* SnI2O6F2, two-dimensional structure: DFT (r2SCAN) ionization potential 7.7 eV
* MgTe in R-3m, two-dimensional structure, 4 ML: rVV10 ionization potential 5.6 eV
* (11-20) NiLaO6I surface in P312, 10.4 Å thick: SOGGA ionization potential 5.5 eV
* (010) ordered InP0.2As0.2Sb0.6 surface in Imm2, 4.5 Å thick: hybrid DFT (HSE06) ionization potential 5.1 eV
* (100) CdAg2SiS4 surface in I-42m, 13.8 Å thick: hybrid DFT (HSE06) ionization potential 6.6 eV
* ordered W0.4Mo0.6Se2 in Cm, two-dimensional structure, 2 ML: rVV10 (remark: doubtful) ionization potential 5.2 eV
* (100) Cs2SbOF5 surface in I4mm, 6.3 Å thick: hybrid DFT (HSE06) ionization potential 7.1 eV
* In2Ga2Se3Te in Pm, sheet, 3 layers: HISS (remark: doubtful) ionization potential 6.3 eV
* (100) Mg2BaO3 surface in Immm, 3.5 Å thick: hybrid DFT (HSE06) ionization potential 5.1 eV
* ZnKP, film with its surfaces parallel to the (11-20) planes, thickness: approx. 10 Å, indexing: ordered cell: HISS ionization potential 4.2 eV
* (010) ordered In0.2Al0.8P0.2As0.8 surface in Cm, 4.0 Å thick: hybrid DFT (HSE06) ionization potential 6.1 eV
* (100) HgCd2SSe2 surface in Cmc2_1, 12.8 Å thick: r²SCAN+D3(BJ)-ATM ionization potential 5.9 eV
* (111) CeCs2I6 surface in Fm-3m, 6.8 Å thick: DFT (PBEsol) ionization potential 5.9 eV
* ScSiTe3 in P-31m, two-dimensional structure, 1-layer-thick film: HSE06+D3 ionization potential 5.8 eV
* (001) PdPS surface in P2_13, 11.6 Å thick: hybrid DFT (HSE06) ionization potential 5.5 eV
* (11-20) NdNaSe2 surface in R-3m, 4.2 Å thick: DFT (PBEsol) ionization potential 4.5 eV
* (100) RaI4 surface in P-1, 5.8 Å thick: DFT (PBEsol) ionization potential 6.2 eV
* Mo2S2SeTe, sheet: hybrid DFT (HSE06) (remark: doubtful) ionization potential 5.5 eV
* (001) CdNaRbO2 surface in C2/c, 4.8 Å thick: DFT-LDA ionization potential 3.1 eV
* (110) PdFr2H6 surface in Fm-3m, 9.6 Å thick: DFT (PBEsol) ionization potential 5.0 eV
* Sc2S3, Bi dopant on a S site (3-fold site) in a sheet, 1/21 substitution: hybrid DFT (HSE06) (remark: doubtful) ionization potential 5.8 eV
* Sr3SeTe2 in Immm, (001) surface, 13.8 Å film: optB88-vdW ionization potential 4.2 eV
* SnPbSSe in Pm, two-dimensional structure, 2 ML: r²SCAN+rVV10 (remark: doubtful) ionization potential 5.2 eV
* BiSF, O substituting for S in a sheet, 25% O: MS0 (remark: doubtful) ionization potential 7.1 eV